First-principles data

r²SCAN+D3(BJ)-ATM+SOC predicts that a neutral Ba vacancy (7-fold site) in Ba4Zn3 (R-3m) (28-atom cell, Zn-rich) (remark: doubtful: it includes the strain energy of another functional's geometry) has an energy of formation of 1.52 eV.